First-principles data

dielectric-dependent r2SCAN hybrid on r2SCAN geometries gives the non-dissociated screw dislocation in AlAs (aluminum arsenide) [#216] (Burgers vector 1/2⟨110⟩, line along ⟨110⟩, core structure: glide set, reconstructed with a double period, dipole array with cores 20 Å apart) (remark: the same calculation in r2SCAN missed its lab check; the lowest core is split in two, so its energy depends on the cell; the structures' cores lie at unlike spacings) a relative core energy ΔE_core (vs the r2SCAN ground-state core) of 0.053 eV/Å.